Simulation summary

Within r2SCAN+rVV10, Nb4OTe9I4 (C2/c) is found to have an oxygen electric field gradient (Vzz) of 2.21 ×10²¹ V/m², an asymmetry parameter of the electric field gradient at O of 0.27, a magnitude of CQ(O) of 1.37 MHz and a highest ν_NQR(O) of 0.404 MHz.
Within r2SCAN+rVV10, Hg₂AsF₆ (C2/m, No. 12) is found to have an arsenic electric field gradient (Vzz) of 0.51 ×10²¹ V/m², an asymmetry parameter of the electric field gradient at As of 0.80, a magnitude of CQ(As) of 3.86 MHz and a highest ν_NQR(As) of 2.13 MHz.
Within r2SCAN meta-GGA, K2PbZr3O8 (R3m) is found to have a lead electric field gradient (Vzz) of -14.1 ×10²¹ V/m², an asymmetry parameter of the electric field gradient at Pb of 0.00, a zirconium electric field gradient (Vzz) of 11.3 ×10²¹ V/m², an asymmetry parameter of the electric field gradient at Zr of 0.45, a magnitude of CQ(Zr) of 48.0 MHz and a highest ν_NQR(Zr) of 13.9 MHz.
HfZr2CoRh2Al3 (Amm2) was studied in r2SCAN meta-GGA, where its rhodium electric field gradient (Vzz) equals 15.9 ×10²¹ V/m² and its asymmetry parameter of the electric field gradient at Rh equals 0.05.
Ni₂ZnSi (P4/mmm, No. 123) was studied in r2SCAN meta-GGA, where its nickel electric field gradient (Vzz) equals -0.24 ×10²¹ V/m², its asymmetry parameter of the electric field gradient at Ni equals 0.00, its magnitude of CQ(Ni) equals 0.960 MHz, its highest ν_NQR(Ni) equals 0.480 MHz, its zinc electric field gradient (Vzz) equals -0.35 ×10²¹ V/m² and its asymmetry parameter of the electric field gradient at Zn equals 0.00.
La₆CuAg₅ (Cmmm, No. 65) was studied in r2SCAN meta-GGA, where its copper electric field gradient (Vzz) equals -0.40 ×10²¹ V/m², its asymmetry parameter of the electric field gradient at Cu equals 0.23, its magnitude of CQ(Cu) equals 2.13 MHz and its highest ν_NQR(Cu) equals 1.08 MHz.
Within r2SCAN+rVV10, LiRaLaS₃ (Pnma, No. 62) is found to have a lanthanum electric field gradient (Vzz) of 5.85 ×10²¹ V/m², an asymmetry parameter of the electric field gradient at La of 0.22, a magnitude of CQ(La) of 29.1 MHz and a highest ν_NQR(La) of 6.21 MHz.
YZn₂Ga (Amm2, No. 38) was studied in r2SCAN meta-GGA, where its gallium electric field gradient (Vzz) equals 1.66 ×10²¹ V/m², its asymmetry parameter of the electric field gradient at Ga equals 0.76, its magnitude of CQ(Ga) equals 6.86 MHz and its highest ν_NQR(Ga) equals 3.75 MHz.
LaWMoSi₂C (Pmmm, No. 47) was studied in r2SCAN meta-GGA, where its carbon electric field gradient (Vzz) equals 2.59 ×10²¹ V/m² and its asymmetry parameter of the electric field gradient at C equals 0.22.
La₄Bi₃Se (P2/c, No. 13) was studied in r2SCAN+rVV10, where its selenium electric field gradient (Vzz) equals 0.97 ×10²¹ V/m² and its asymmetry parameter of the electric field gradient at Se equals 0.88.
Y2Ir3ZnSi4 (P-4m2) was studied in r2SCAN meta-GGA, where its yttrium electric field gradient (Vzz) equals 4.47 ×10²¹ V/m², its asymmetry parameter of the electric field gradient at Y equals 0.45, its zinc electric field gradient (Vzz) equals 0.91 ×10²¹ V/m², its asymmetry parameter of the electric field gradient at Zn equals 0.00, its magnitude of CQ(Zn) equals 2.70 MHz and its highest ν_NQR(Zn) equals 0.809 MHz.
Within r2SCAN meta-GGA, CsSc5S8 (C2/m) is found to have a cesium electric field gradient (Vzz) of 9.21 ×10²¹ V/m², an asymmetry parameter of the electric field gradient at Cs of 0.59, a magnitude of CQ(Cs) of 0.764 MHz and a highest ν_NQR(Cs) of 0.158 MHz.